Calculated properties

According to r2SCAN meta-GGA, rhombohedral Na4TlIn3O8 in R-3m (at T = 300 K) has a median mean free path Λ of thermal energy carriers of 41 nm, a median v_g (heat carriers) of 2.9 km/s and a median phonon lifetime (heat-carrying modes) of 13 ps.